Calculated properties

VAu2 (Cmcm, #63), biaxially strained by -0.5% in the (001) plane by PBEsol+DMFT => largest screened d-shell local moment in the paramagnetic phase 2.223 Bohr magnetons, instantaneous d-shell moment (maximum over sites) 2.741 Bohr magnetons
In2MoO6 (I-42m) by DFT (LDA) => heat of formation -2.0 eV/atom
C14H14N4O4 (P-1, #2), biaxially strained by +4.5% in the (100) plane by rVV10 (remark: doubtful) => electron band mass 6.97 m_e
GeS2 (P63/mmc) by PET-OMat-S (machine-learned potential) (remark: doubtful: it includes the strain energy of another functional's geometry) => heat of formation 0.1 eV/atom [experiment: GeS2 (phase not stated): formation enthalpy = -125.4 kJ/mol, or -0.4332 eV/atom (298 K)]
RbAgSiCl6 (P312), at 1 GPa by DFT-PBEsol => volume 27 Å^3/atom
K5PtAgO2 (P4/mmm) by DFT (r2SCAN) => modulus of rigidity (Hill average) 13.08 GPa, Young's modulus (Voigt–Reuss–Hill average) 33.15 GPa, second-order elastic constant C11 49.53 GPa, second-order elastic constant C12 5.73 GPa, second-order elastic constant C13 8.60 GPa, second-order elastic constant C33 72.60 GPa
MnFe3In4 (P4/mmm, #123) by DFT-PBEsol => volume 16 Å^3/atom
ScPt5Sb (P4/mmm, #123) by PET-MAD-S 1.6 (machine-learned potential) => lowest q = 0 optical phonon frequency ν_opt (minus sign if imaginary) 69.96 cm⁻¹